Computed values

[RPBE on r²SCAN geometries] La interstitial in a-TiB2, inserted into the largest voids, then relaxed, average over sites (remark: the same calculation in r2SCAN missed its lab check; a learned potential made the glass; other atoms move most in some hops; single hops understate the barrier to diffusion): barrier of the easiest single hop = 3.14 eV, solution energy at the easiest hop's saddle (against bulk La) = 4.13 eV
[PBEsol] Cu substituting for Al at the coincidence interface of Al3Sc(111) with N-terminated WC-type TaN(0001), one solute atom per 0.87 nm², matched at 1:4 surface cells, rotated by 0°, TaN strained by -1.6% and -1.6% (remark: the same calculation in r2SCAN missed its lab check; an idealized interface, with no sites tried inside the TaN; the conductor would break within itself first; the fracture surfaces are metastable): Rice-Wang change in the work of separation per solute atom (negative if embrittling) (solute on the Al3Sc fracture surface) = 0.38 eV